PtP2(100) (Pa-3) covered by BiOF(001) (P4/nmm) | r2SCAN+rVV10 | work of separation (WoS): 0.362 J m⁻² | d_min (film–substrate): 1.73 Å | interface dipole potential: -1.06 eV
P63/mmc Pm(0001) on I41/amd YVO4(100) | r2SCAN+rVV10 | d_min (film–substrate): 2.36 Å | interface dipole potential: -1.07 eV
P41212 Ti5Si4(100) on R-3m NaHoS2(0001) | r2SCAN+rVV10 (remark: this method failed a lab check: work of separation) | work of separation (WoS): 0.804 J m⁻²
P63/m Nb3Te4(11-20) on P-31m InSiTe3(0001) | r2SCAN+rVV10 | d_min (film–substrate): 2.97 Å | interface dipole potential: -0.116 eV
Cu2S3Si (space group Cmc2_1, No. 36) | r²SCAN | ΔE_f: -0.55 eV atom⁻¹
W(111)/monolayer GaSe | r2SCAN+rVV10 with HSE06 band edges (remark: the sheet didn't stay whole; this method failed a lab check: a barrier's change between two contacts, against spectra) | Schottky barrier Φ_n: 1.62 eV | Schottky barrier Φ_p: 1.37 eV
praseodymium nickel germanide (PrNi2Ge2) (space group I4/mmm, No. 139), (105) face, treated as non-magnetic | r²SCAN | surface energy σ: 1.28 J m⁻²
OsP2(101) (Pnnm) covered by TaN(10-10) (P-6m2) | r2SCAN+rVV10 | d_min (film–substrate): 1.80 Å | interface dipole potential: 1.23 eV